First-principles data

compound, space group, case, functional, remark, E_form [eV]
Ga₂Cu₄ZrSc, #187, "neutral Cu vacancy defect (next to 4 Cu, 3 Ga, 3 Sc and 1 Zr), 32-atom cell, μi = μi(pure element)", MACE-MPA-0 (machine-learned potential), -, 1.0
ordered In₀.₅Ga₀.₃₇₅Al₀.₁₂₅As, #6, "neutral Ga vacancy defect (site 1 of 3), 32-atom cell, μi = μi(pure element)", GGA-PBEsol, -, 3.0
Ga₂PdPtZr₂, #187, "neutral Ga vacancy defect (next to 3 Pt), 36-atom cell, μi = μi(pure element)", r2SCAN+SOC, doubtful: it includes the strain energy of another functional's geometry, 2.4
In₂ZnSe₄, #111, "neutral Se vacancy defect, 28-atom cell, μi = μi(pure element)", r²SCAN, -, 2.3
ordered In₀.₇₅Ga₀.₂₅Se, #1, "neutral In on the Ga site (site 1 of 2), 32-atom cell, μi = μi(pure element)", r2SCAN+D4, doubtful: it includes the strain energy of another functional's geometry, -0.1
Al₄Ga₃MgCa₂, #115, "neutral Mg on the Ca site, 30-atom cell, μi = μi(pure element)", r²SCAN, -, 2.0
Sn₂Pd₁₃, #2, "neutral Pd vacancy defect (site 3 of 7), supercell size: 30 atoms, chemical potential limit: Pd-rich", MACE-MPA-0 (machine-learned potential), -, 0.9
BaAu2SnSb, I-4m2, "neutral Sb-on-Sn antisite, 25-atom cell, from the pure elements", HSE, doubtful: it includes the strain energy of another functional's geometry, 0.1
CuIr₂Sc₄Mg, #166, "neutral Ir on the Sc site (next to 1 Cu, 4 Ir, 3 Mg and 6 Sc), 32-atom cell, μi = μi(pure element)", r2SCAN+SOC, doubtful: it includes the strain energy of another functional's geometry, 0.6
Cu₃Pd₄Pt, #51, "neutral Pt on the Cu site (site 1 of 3), 32-atom cell, μi = μi(pure element)", PET-MAD-S 1.6 (machine-learned potential), -, 0.0
Ga₃ZnAg₄Ca₂, #115, "neutral Ca vacancy defect, 30-atom cell, μi = μi(pure element)", PET-OMAD-S (machine-learned potential), -, 2.9
Al₃Ga₂PdMg₃, #157, "neutral Ga vacancy defect, 27-atom cell, μi = μi(pure element)", r²SCAN, -, 1.3